Simulation summary

Formula, Space group, System, Theory, Remark, Result
B7NP6, "I-4m2, No. 119", +3% biaxial strain in the (001) plane, DFT-r2SCAN, -, ε_⊥ (normal to the (001) plane) -1.294 %
AgNi4Ca2P3, "P-4m2, No. 115", -, DFT-PBEsol, doubtful, density of states within about 0.2 eV of the Fermi energy 0.500 states/eV per atom